First-principles data

SrCaRu2O6 [Amm2] by GGA-PBEsol → E_form -1.87 eV atom⁻¹
Co3PdTe4 [P2/m] by LDA (remark: doubtful: it includes the strain energy of another functional's geometry) → E_form -0.15 eV atom⁻¹
TaW4Ru3 [P4/mmm] by PW91 → E_form 0.07 eV atom⁻¹
CeMg2Si2-type BaPd2As2 by SevenNet-l3i5 (machine-learned potential) → E_form -0.78 eV atom⁻¹
CsW2P2 [I4/mmm] by GGA-PBEsol → E_form -0.27 eV atom⁻¹
MoW3 [Ama2] by GGA-PBEsol → E_form 0.09 eV atom⁻¹
ordered Mg0.375Cd0.625O [Pm] by GGA-PBE → E_form -1.58 eV atom⁻¹
GaAlNP [P3m1] by LAK → E_form -0.59 eV atom⁻¹
TaHf2NbSi4 [Pmmm] by PW91 (remark: doubtful: it includes the strain energy of another functional's geometry) → E_form -0.33 eV atom⁻¹
rock-salt MgO by GGA-PBE → E_form -2.73 eV atom⁻¹ [experimental value: formation enthalpy = -601.7 kJ/mol (periclase, 298 K, coarse crystals)]
ZrTiS4 [P-3m1] by LAK (remark: doubtful: it includes the strain energy of another functional's geometry) → E_form -1.61 eV atom⁻¹
PbSiCSn [P3m1] by rev-vdW-DF2 → E_form 0.31 eV atom⁻¹
Ag2SnCSiO7 [P21/m] by r²SCAN (remark: doubtful: it includes the strain energy of another functional's geometry) → E_form -1.61 eV atom⁻¹
Pb3SnTi2O9 [Cm] by LAK (remark: doubtful: it includes the strain energy of another functional's geometry) → E_form -2.32 eV atom⁻¹
PbGeAs2 [R3m] by PET-OMat-S+D3(BJ) (machine-learned potential) → E_form 0.15 eV atom⁻¹
SbAlPAs [Pmm2] by PET-OMAD-S (machine-learned potential) → E_form -0.05 eV atom⁻¹
Sc2CdSe4 [Fd-3m] by PET-OMat-S (machine-learned potential) → E_form -1.39 eV atom⁻¹
LaAsTe3 [P21/m] by GGA-PBE → E_form -0.73 eV atom⁻¹
Y10NiCd3 [P63/mmc] by GGA-PBE → E_form -0.26 eV atom⁻¹
PbCaV2O6 [P4/mmm] by GGA-PBE → E_form -2.31 eV atom⁻¹
HfWO5 [I4mm] by GGA-PBE → E_form -2.57 eV atom⁻¹
CdZn3S2Se2 [R3m] by MACE-MPA-0 (machine-learned potential) → E_form -0.72 eV atom⁻¹
Fe2CoNi [P4/mmm] by MACE-MPA-0 (machine-learned potential) → E_form 0.00 eV atom⁻¹
InGa2B2P5 [I-4m2] by LAK → E_form -0.21 eV atom⁻¹
CsInCl3 [P63/mmc] by GGA-PBEsol (remark: doubtful: it includes the strain energy of another functional's geometry) → E_form -1.35 eV atom⁻¹
Ce2InO2 [I4/mmm] by SevenNet-0 (machine-learned potential) → E_form -2.45 eV atom⁻¹
ordered GeS0.5Te0.5 [P4/mmm] by r²SCAN (remark: doubtful: it includes the strain energy of another functional's geometry) → E_form 0.01 eV atom⁻¹
PbCaCd2O4 [P4/mmm] by GGA-PBE → E_form -1.32 eV atom⁻¹
NaLiAu2Ge2 [Imm2] by PBE+D3 (remark: doubtful: it includes the strain energy of another functional's geometry) → E_form -0.29 eV atom⁻¹
NbW3 [Ama2] by r²SCAN+rVV10 → E_form 0.09 eV atom⁻¹
AuNiPdIn [P3m1] by GGA-PBEsol → E_form 0.10 eV atom⁻¹
TaBiS5 [Pm] by GGA-PBEsol (remark: doubtful: it includes the strain energy of another functional's geometry) → E_form -0.28 eV atom⁻¹